Calculated properties

According to r2SCAN+rVV10, tetragonal CsBiTe4 in P4/nbm has a calculated bandgap energy of 0.00 eV.
According to r2SCAN+rVV10, monoclinic Na2HgSnS4 in Pc has a heat of formation of -0.79 eV per atom.
At the r²SCAN level, cubic Li12BaSn in Fm-3c shows a volume of 24.7 Å3/atom.
At the r²SCAN level, orthorhombic NaPH2Se4 in Fdd2 shows a clamped-ion permittivity ε_∞ computed with the r2SCAN functional of 5.23.
At the an optimally tuned hybrid (PBE-based) level, orthorhombic CsInSBr2 in Cmce shows a tuned amount of Fock exchange in the short range of 29.6 % and a second central moment of the Wannier function used in the tuning procedure of 2.19 Å².
According to HSE, 2H-LiTaS2 has a calculated bandgap energy of 1.14 eV.
At the r²SCAN level, orthorhombic Pd3Ge in Pbam shows a magnetic moment of 0.00 μ_B/atom.
At the PBEsol, Reuss's bound at 300 K level, hexagonal Ca3Ag3TlP2 in P-62m shows a PBEsol Reuss bulk modulus K_R at 300 K of 64 GPa.
At the HSE level, orthorhombic NaScTi2O6 in Pmn21 shows a magnetic moment of 0.00 μ_B/atom.
According to HSE, orthorhombic Pt2TeIBr in Imm2 has a calculated smallest direct gap of 1.71 eV.
At the r2SCAN+rVV10, from the optical spectrum level, monoclinic Zr4N5 in C2/m shows a Drude plasma energy ħω_p of 2.80 eV.
At the r²SCAN level, cubic Sc2MgIn in Fm-3m shows a mass per unit volume of 4.26 g/cc, an energy relative to competing phases of 2 meV atom⁻¹, a cohesive energy per atom of 3.39 eV per atom and an electronic density of states at the Fermi level N(E_F) of 0.72 per eV per atom.